{"formula": "InAl4P3Sb2", "sg": "Cm", "case": "C substituting for P (site 3 of 3), 1 in 9", "xc": "LDA", "calculated maximum gap around the Fermi energy [eV]": 0.482, "calculated highest occupied to lowest unoccupied eigenvalue gap [eV]": 0.000}
{"formula": "V2FePt3", "sg": "Cmmm", "xc": "PBEsol", "remark": "not the ground state", "E_form [eV per atom]": -0.43}